Simulation summary

| Compound | System | Theory | Remark | Ir 4f7/2 binding energy (referenced to the Fermi level, calibrated to one measured line) [eV] | Ir 4f7/2 binding energy shift relative to the substrate peak [eV] |
|---|---|---|---|---|---|
| bare Ir(111) surface | surface Ir atom (bonded to 9 Ir, and to Cl and Mo of the adsorbate; 0.1 Å above the adsorbate-free surface's top heavy atom) beside the adsorbed product of the step MoO2Cl2 → MoOCl2* + O*, at a coverage of 0.98/nm² | PBEsol ΔSCF on r2SCAN+rVV10 geometries | its lab check passed, but had no case like this; the product may have lower forms | 60.59 | -0.22 |